{"formula": "Ir4CuAl5", "sg": "P4/mmm", "case": "(110) surface, 8.4 Å film", "xc": "hybrid DFT (HSE06)", "density of states N(E) averaged over approximately EF ± 0.2 eV [states/eV per atom]": 0.294}
{"formula": "Zr6Mo3W", "sg": "Amm2", "xc": "PET-MAD-S 1.6 (machine-learned potential)", "bulk elastic modulus [GPa]": 93}
{"formula": "In3Al3P4As2", "sg": "P3m1", "xc": "DFT-PBEsol", "calculated largest spacing between adjacent energy levels near the Fermi level [eV]": 0.928, "calculated HOMO-LUMO energy gap ΔEHL [eV]": 0.928}
{"formula": "BaSn2O3", "sg": "C2/c", "xc": "DFT (r2SCAN)", "E_f [eV/atom]": -2.0}
{"formula": "NiIn4Ag", "sg": "P4/mmm", "xc": "PBEsol+DMFT", "calculated band gap Eg [eV]": 0.0}
{"formula": "Mg4Pt4Zn3In", "sg": "P-43m", "xc": "vdW-DF-cx", "remark": "doubtful: it includes the strain energy of another functional's geometry", "E_f [eV/atom]": -0.4}
{"formula": "Mo2S2SeTe", "sg": "Pm", "case": "2D sheet, N = 2 layers", "xc": "HSE06+D3(BJ)", "remark": "doubtful", "electron affinity χ [eV]": 3.6}
{"formula": "BaSrS12", "sg": "C2", "xc": "DFT (r2SCAN)", "CBM effective mass [m_0]": 1.21}
{"formula": "Ge2S3Te", "case": "2D sheet", "xc": "DFT (LDA)", "remark": "doubtful", "workfunction [eV]": 5.6}
{"formula": "Mg6In2N", "sg": "Fm-3m", "case": "(111)-oriented surface, slab thickness = 15.3 Å", "xc": "hybrid DFT (HSE06)", "calculated band gap Eg [eV]": 0.0}
{"formula": "Sc4Ru3Ga", "sg": "R-3m", "xc": "SevenNet-l3i5 (machine-learned potential)", "E_f [eV/atom]": -0.6}
{"formula": "Co2Pt2Cu3", "sg": "C2/m", "xc": "DFT (r2SCAN)", "cell length a [Å]": 11.10, "lattice constant b [Å]": 2.672, "unit-cell edge length c [Å]": 6.454, "calculated density [g/cm3]": 12.99, "mean nearest-neighbour distance [Å]": 2.554, "angle between the a and c axes of the conventional cell [degrees]": 111.1}